Computed values

We ran DFT (PBE) on Li5PS4Cl2 in Amm2 and found that its orientationally averaged effective hole mass (harmonic average) is 1.497 m_0.
We ran DFT (PBEsol) on ordered Hf0.5Zr0.5O2 in No. 11 (-1% axial strain in the [100] direction) (remark: doubtful) and found that its orientationally averaged effective hole mass (harmonic average) is 1.877 m_0.
We ran DFT (r2SCAN) on ordered In0.5Sc0.5N in No. 8 (remark: doubtful) and found that its orientationally averaged effective hole mass (harmonic average) is 0.698 m_0.
When CaPbZrTiO6 in No. 6 (under biaxial strain of +2% in the (010) plane) is calculated with SCAN (remark: doubtful), the orientationally averaged effective hole mass (harmonic average) is 1.931 m_0.
When MgSnO2 in No. 74 (ε = -3.6% along [010], all other strain components zero) is calculated with PBE+D3(BJ), the orientationally averaged effective hole mass (harmonic average) is 0.419 m_0, the strain energy per atom is 15.68 meV/atom and the axial stress under uniaxial loading (tensile positive) is -8.676 GPa.
When ordered In0.75Ga0.25Se in No. 156 is calculated with PBE+D3(BJ), the orientationally averaged effective hole mass (harmonic average) is 0.122 m_0, the G_H is 15.01 GPa, the Young's modulus (Voigt–Reuss–Hill average) is 38.06 GPa, the second-order elastic constant C11 is 67.75 GPa and the second-order elastic constant C12 is 20.96 GPa.
When K2Te in Fm-3m is calculated with DFT (r2SCAN) (remark: doubtful), the orientationally averaged effective hole mass (harmonic average) is 2.662 m_0.
When CdSnO3 in No. 155 (under biaxial strain of -1.6% in the (11-20) plane) is calculated with DFT (PBEsol) (remark: doubtful), the orientationally averaged effective hole mass (harmonic average) is 1.604 m_0.